α-quartz SiO2 (space group #154), Pt(i) defect by DD-RSH-CAM (remark: a lower state may be missing; a further charge may be stable; this method missed its lab check) → lower limit of the stable charge states -4 e
MgO (magnesium oxide), Cu(Mg) defect by DD-RSH-CAM (remark: this method missed its lab check) → lower limit of the stable charge states -1 e
C (space group #227), La(C) defect by r²SCAN with HSE06 band edges (remark: this method missed its lab check) → lower limit of the stable charge states -1 e
zincblende Ge0.5Si0.5 (space group #216), K(Ge) defect by HSE06 (remark: a further charge may be stable; a charge may not be stable) → lower limit of the stable charge states -1 e
2H-WSe2, Zr(W) defect by DD-RSH-CAM → lower limit of the stable charge states -2 e
ZnInGaO4 (zinc indium gallium oxide) (space group #160), Sc(In) defect by DD-RSH-CAM (remark: a further charge may be stable) → lower limit of the stable charge states 0.00 e
FeSi-type RuSi, Cr(i) defect by r²SCAN with HSE06 band edges (remark: a lower state may be missing; a further charge may be stable; this method missed its lab check) → lower limit of the stable charge states 1 e
2H-WS2 (space group #194), Be(W) defect by r²SCAN+rVV10 with HSE06 band edges (remark: a lower state may be missing) → lower limit of the stable charge states -2 e
rhombohedral YOF, Mo(Y) defect by HSE06 (remark: a charge may not be stable; the carriers may be the host's own) → lower limit of the stable charge states -3 e
alpha-AlF3 (space group R-3c), interstitial Mo by DD-RSH-CAM (remark: a lower state may be missing; this method missed its lab check) → lower limit of the stable charge states -3 e
diamond cubic Si (space group Fd-3m), interstitial Mn by r²SCAN with HSE06 band edges (remark: a lower state may be missing) → lower limit of the stable charge states 0.00 e
2H-MoS2, Al(i) defect by HSE06 (remark: a further charge may be stable; a lower state may be missing; this method missed its lab check) → lower limit of the stable charge states 0.00 e